At the r²SCAN+rVV10 level, the band of the umbrella of CH3 bonded to N (mixed with the antisymmetric deformation of CH3 bonded to N; 4 modes per cell) at the reacting site before the step O-H* + O-Hf(NEtMe)3* → (O)2Hf(NEtMe)2* + HNEtMe (earlier: Hf(NEtMe)4 binds at O-H and loses NEtMe as HNEtMe) on a-SiO2 (4.1 OH/nm²) (in-plane cell area of 1.5 nm²) (remark: not checked against measurements; one small patch, and a learned potential made the glass) shows an IIR per cell (E ⊥ surface) of 9.3 km/mol.